compound  functional  remark  result
hexagonal molybdenum mononitride (10-10) on hexagonal copper aluminum oxide (10-10)  r2SCAN+rVV10 with HSE06 band edges  this method failed a lab check: a barrier's change between two metals on one substrate  Ec − EF at the interface 0.95 eV; EF − Ev at the interface 2.56 eV
film of chalcopyrite silver indium telluride (110) on cubic indium antimonide (110)  HSE06  not checked against measurements  valence band offset Ev(AgInTe2) − Ev(InSb) -0.42 eV; conduction band offset Ec(AgInTe2) − Ec(InSb) 0.29 eV